Simulation summary

a single Ir adatom at a close-packed step of Ta(110) / PBEsol / d(Ta)_min at the bottom of the step 2.42 angstrom / net Bader charge at the bottom of the step -1.27 e / absolute Hirshfeld spin magnetic moment at the base of the step 0.00 μ_B
P/θ-TaN(0001) (single adatom, clean Ta-terminated surface) / rev-vdW-DF2 / shortest distance to an Ta atom at the most stable adsorption site 2.50 angstrom / zad − z_top(clean) at the lowest-energy site 1.83 angstrom / Bader charge in the ground-state adsorption site -0.96 e / magnitude of the adatom's Hirshfeld magnetic moment (spin only) at the lowest-energy site 0.00 μ_B
a single W adatom on one layer of pseudomorphic Ta on W(110) / r²SCAN+rVV10 (remark: the added element's arrangement is assumed) / adatom–Ta bond length (shortest) at the lowest-barrier diffusion transition state 2.46 angstrom / hTS of the easiest hop (zero at the clean surface's outermost atom) 1.93 angstrom / atoms-in-molecules (AIM) charge at the saddle point of the minimum-barrier hop -0.54 e / abs(μ_spin) on the adatom (Hirshfeld, easiest-hop saddle) 0.54 μ_B
single Rh adatom at an Ta-substituted A-type step of Rh(111), with every second edge atom replaced by Ta / PBEsol (remark: the added element's arrangement is assumed) / d(Ta)_min at the bottom of the step 2.50 angstrom / net Bader charge at the bottom of the step -0.24 e / absolute Hirshfeld spin magnetic moment at the base of the step 0.00 μ_B
single adatom of W on the Mo(110) substrate capped with one pseudomorphic Ta layer / r²SCAN+rVV10 (remark: the added element's arrangement is assumed) / shortest distance to an Ta atom at the most stable adsorption site 2.51 angstrom / zad − z_top(clean) at the lowest-energy site 1.86 angstrom / Bader charge in the ground-state adsorption site -0.60 e / magnitude of the adatom's Hirshfeld magnetic moment (spin only) at the lowest-energy site 0.00 μ_B